Computed values

Task: estimate the r2SCAN+rVV10 result for GeAs2Te4 in R-3m.
Answer: exfoliation energy 21.0 meV/Å²